Simulation summary

CoCrP2 in Pmc21, neutral O interstitial, 32-atom cell
functional: GGA-PBEsol
largest shift of a host atom: 0.545 Å

La₃CeCo₂Ni₂N₂ in No. 69
functional: GGA-PBEsol
density of states within about 0.4 eV of the Fermi level: 1.438 states/eV per atom
spin polarisation near the Fermi level: 23.22 %
largest spin moment on one atom: 0.400 μB

Cd₂SSe in No. 122, neutral helium interstitial defect, 40-site supercell, all Δμ = 0 relative to the elemental phases
functional: PBEsol+D3(BJ)
remark: doubtful: it includes the strain energy of another functional's geometry
formation energy: 0.40 eV

Zn₇S₄Se₃ in No. 146, chlorine-on-selenium substitution, 1/6 substitution
functional: r2SCAN+SOC
calculated widest gap near the Fermi level: 2.131 eV
calculated gap between filled and empty levels: 0.000 eV

YLuSc₂O₆ in No. 146
functional: r2SCAN+D3(BJ)-ATM+SOC
calculated widest gap near the Fermi level: 4.970 eV
calculated gap between filled and empty levels: 4.970 eV

BaMg₂As₂ in No. 139
functional: HSE
lattice constant a: 4.328 Å
lattice constant c: 13.77 Å
density: 4.323 g/cm³
mean distance to the nearest neighbour: 2.855 Å
shortest distance between two atoms: 2.672 Å

Ag₂AlTe₃ (0 1 0) in No. 9, 13.3 Å thick film
functional: LDA
remark: doubtful: it includes the strain energy of another functional's geometry
surface energy: 0.47 J/m2

L12 VRh₃, cobalt-on-vanadium substitution, 1/8 substitution
functional: GGA-PBEsol
substitution energy: 1.94 eV

CoTeBr in No. 59, sheet, 2L
functional: r2SCAN+rVV10
cleavage energy: 0.32 J/m2

CaInGaF₆ in No. 149, magnesium-on-indium substitution, Mg doping level: 25%
functional: DD-r2SCANH
calculated gap between filled and empty levels: 2.653 eV
net spin moment of the cell: 1 μB

MgVO₃ in No. 63, antimony-on-magnesium substitution, Sb doping level: 25%
functional: HSE12
remark: doubtful
calculated widest gap near the Fermi level: 3.551 eV

Sr₂Cu₂BiSb in No. 12
functional: r²SCAN
formation energy: -0.74 eV/atom

BaSrGeSe4 in P21/m, Bi substituting for Ge, 1 in 4
functional: r²SCAN
lattice constant a: 7.202 Å
lattice constant b: 7.138 Å
lattice constant c: 8.904 Å
mean distance from the doped site to its 4 nearest neighbours: 2.666 Å
change in volume per atom: 2.714 %

Ti₃TaIn₂ in No. 123
functional: PET-OMat-S (machine-learned potential)
lowest optical phonon at the zone centre (negative if imaginary): 88.74 cm⁻¹

In₅AlAs₃Sb₃ in No. 156
functional: r²SCAN
lattice constant a: 4.438 Å
lattice constant c: 21.72 Å

TaOsSb in F-43m
functional: r²SCAN
volume: 19.8 Å³/atom

UFe₈Al₄ in No. 139, cobalt-on-iron substitution (site 2 of 2), Co doping level: 6.25%
functional: BEEF-vdW
remark: doubtful
density of states within about 0.4 eV of the Fermi level: 1.012 states/eV per atom
spin polarisation near the Fermi level: -23.52 %
largest spin moment on one atom: 2.105 μB

La3Cu2 in I4/mmm, (101) surface, 3.6 Å film
functional: GGA-PBEsol
density of states within about 0.2 eV of the Fermi level: 1.805 states/eV per atom

GaAl₄AsSb₄ (112̄0) in No. 160, 6.4 Å thick film
functional: r2SCAN+D3(BJ)
remark: doubtful: it includes the strain energy of another functional's geometry
surface energy: 0.77 J/m2

Ca₂PtAuN in No. 123
functional: r²SCAN
lattice constant a: 4.991 Å
lattice constant c: 3.856 Å

HfZr₂NbZn₈ in No. 8, neutral zinc vacancy (site 3 of 4), 36-site supercell, all Δμ = 0 relative to the elemental phases
functional: GGA-PBEsol
formation energy: 2.06 eV

Sr4GaBi in C2/c
functional: GGA-PBEsol
volume: 38.7 Å³/atom

Sn₃Ge₃S₂Te₄ in No. 8, antimony-on-tellurium substitution (next to 5 Ge and 1 Sn), Sb doping level: 25%
functional: GGA-PBEsol
lattice constant a: 22.04 Å
lattice constant b: 4.110 Å
lattice constant c: 7.448 Å
mean distance from the doped site to its 6 nearest neighbours: 2.918 Å
change in volume per atom: -1.713 %

PNO in No. 9, arsenic-on-nitrogen substitution, As doping level: 6.25%
functional: rVV10
calculated widest gap near the Fermi level: 3.462 eV
calculated gap between filled and empty levels: 3.462 eV

Be3ZnTe4 in P-43m
functional: r²SCAN
calculated band gap: 2.27 eV

SnSi₂Ge₆C in No. 8
functional: MACE-MPA-0 (machine-learned potential)
longitudinal speed of sound in a polycrystal: 4.654 km/s
transverse speed of sound in a polycrystal: 2.481 km/s
elastic Debye temperature: 298.7 K

Rb4KNaAs2 in P-6m2
functional: MS1
remark: doubtful: it includes the strain energy of another functional's geometry
formation energy: -0.32 eV/atom

Hf₆CN₅ (0 1 0) in No. 65, 13.6 Å thick film
functional: r2SCAN+rVV10+SOC
remark: doubtful: it includes the strain energy of another functional's geometry
surface energy: 1.82 J/m2

Sr4CuNi3Ge2Si2 in Fmm2
functional: MACE-MPA-0 (machine-learned potential)
elastic Debye temperature: 229.7 K

Rb2NaLiTe2 in P-4m2
functional: r²SCAN
shear modulus (Hill average): 9.60 GPa
Young's modulus (Hill average): 24.55 GPa
elastic constant C11: 33.89 GPa
elastic constant C12: 8.76 GPa
elastic constant C13: 13.53 GPa
elastic constant C33: 26.96 GPa

Hf₃N (101̄0) in No. 167, 8.0 Å thick film
functional: HSE12s
work function: 3.16 eV

PbCdSn₂Te₄ in No. 2, bismuth-on-tin substitution, 1/8 substitution
functional: r²SCAN
calculated gap between filled and empty levels: 0.000 eV